Calculated properties

Q: What does HSE06 hybrid DFT give for ordered Ca₅Mg₀.₅Cd₀.₅ (I4/mmm, No. 139)?
A: The N(E) within ~0.4 eV of EF is 0.781 states/eV per atom.

Q: What does r2SCAN meta-GGA give for TaCo₃ (Fmmm, No. 69)?
A: The computed band-gap energy is 0.00 eV.

Q: What does OFR2 give for TaW2Si6 (C222)?
A: The N(E) within ~0.2 eV of EF is 0.246 states/eV per atom.

Task: estimate the HSE06 hybrid DFT result for In₄P₂BiSb (P3m1, No. 156).
Answer: C44 19.62 GPa, Hill-averaged Poisson ratio 0.300, polycrystalline longitudinal elastic wave velocity vl 3.761 km/s, transverse acoustic velocity vT in polycrystalline form 2.011 km/s and Debye temperature from elastic constants 213.2 K

Q: What does rVV10 give for RaGa2H6 (R3m)?
A: The lowest optical phonon frequency at Γ (imaginary shown as negative) is -286.0 cm⁻¹.

Task: estimate the HSE12s result for B2S3 (Cmc21) (+0.5% uniaxial strain along [100]).
Answer: computed band-gap energy 3.16 eV
In the lab, unstrained B2S3 (phase not stated) shows a band gap of 3.7 eV.

Task: estimate the TASK result for ordered PbS₀.₂₅Se₀.₇₅ (R3m, No. 160).
Answer: directional harmonic mean hole mass ⟨1/mh*⟩⁻¹ 0.687 m_e

Task: estimate the PET-OMat-S (machine-learned potential) result for Y3Pd2Cu (P4/mmm).
Answer: ΔEf -0.67 eV/atom

Task: estimate the optB88-vdW result for LiZnSH (R3̄m, No. 166).
Answer: directional harmonic mean hole mass ⟨1/mh*⟩⁻¹ 0.625 m_e

Task: estimate the PET-OMat-S (machine-learned potential) result for RuWP₂ (P6₃/mmc, No. 194).
Answer: lowest optical phonon frequency at Γ (imaginary shown as negative) 93.02 cm⁻¹

Task: estimate the DFT (PBEsol) result for MoZnB₄ (Immm, No. 71).
Answer: N(E) within ~0.2 eV of EF 0.308 states/eV per atom, polycrystalline shear modulus in the Voigt-Reuss-Hill approximation 118.9 GPa, polycrystalline Young's modulus (Hill) 307.9 GPa, Drude plasma energy ħω_p averaged over directions 4.155 eV, ρ × λ (directional average) 13.20 10⁻¹⁶ Ω m² and Hill-averaged Poisson ratio 0.295

Q: What does HSE06 hybrid DFT give for SrPbSeO₆ (P312, No. 149)?
A: The computed Eg (direct) is 3.196 eV.